According to r²SCAN+rVV10, Na₂MnSnS₄ [C2, no. 5] has a hole mass (along b) of 3.5 m_e, a hole mass (at 10° from c) of 7.2 m_e and a hole mass (at 10° from the normal to the bc plane) of 9.9 m_e.
According to r²SCAN+rVV10, C₁₂H₁₃N₇O₃ [P-1, no. 2] has a hole mass (at 8° from [111]) of 3.9 m_e, a hole mass (at 16° from [11−1]) of 11 m_e and a hole mass (at 18° from the normal to the bc plane) of 17 m_e.
According to r²SCAN, CsRbMoO₄ [P2₁/m, no. 11] has a hole mass (along a) of 5.1 m_e and a hole mass (along b) of 7.1 m_e.
According to r²SCAN+rVV10, (NF4)(BF4) [Pbcm] has a hole mass (along c) of 27 m_e and a hole mass (along a) of 31 m_e.
According to r²SCAN+U, VP₄O₁₂ [C2/c, no. 15] has a hole mass (at 6° from c) of 33 m_e.
According to r²SCAN, RbKLi₂S₂ [P4mm, no. 99] has a hole mass (in the ab plane) of 1.1 m_e and a hole mass (along c) of 11 m_e.
At the r²SCAN+rVV10 level, Cs₂MgPo₂ [Ibam, no. 72] shows a hole mass (along c) of 0.95 m_e, a hole mass (along b) of 1.2 m_e and a hole mass (along a) of 2.6 m_e.
According to r²SCAN+U, V₃O(PO₄)₃ [P2₁/m, no. 11] has a hole mass (along b) of 9.2 m_e.
At the r²SCAN+rVV10 level, Nd₄N₂Te₃ [Pnma, no. 62] shows a hole mass (along a) of 0.23 m_e, a hole mass (along c) of 2.2 m_e and a hole mass (along b) of 3.1 m_e.
According to r²SCAN+U, CaAc₂VO₆ [P2₁/c, no. 14] has a hole mass (along c) of 5.9 m_e, a hole mass (along b) of 10 m_e and a hole mass (normal to the bc plane) of 45 m_e.
According to r²SCAN, AgRhSe₂ [C2/m, no. 12] has a hole mass (at 8° from a) of 0.67 m_e, a hole mass (along b) of 0.74 m_e and a hole mass (at 8° from the normal to the ab plane) of 1.6 m_e.
According to r²SCAN, BaHg₂ZnF₈ [P2/m, no. 10] has a hole mass (along [101]) of 2.6 m_e, a hole mass (along b) of 3.3 m_e and a hole mass (at 10° from [10−1]) of 6.9 m_e.
At the r²SCAN level, K(HF)(H₂PO₄) [P2₁/c, no. 14] shows a hole mass (at 2° from c) of 4.0 m_e and a hole mass (along b) of 7.2 m_e.
According to r²SCAN+rVV10, Cs₂TcI₅Br [I4mm, no. 107] has a hole mass (in the ab plane) of 0.62 m_e and a hole mass (along c) of 21 m_e.
According to r²SCAN, Na₂S₄O₆·2H₂O [C2, no. 5] has a hole mass (along c) of 0.88 m_e and a hole mass (along b) of 26 m_e.
At the r²SCAN level, CaSiN₂ [Pna2₁, no. 33] shows a hole mass (along c) of 1.1 m_e, a hole mass (along a) of 2.0 m_e and a hole mass (along b) of 2.8 m_e.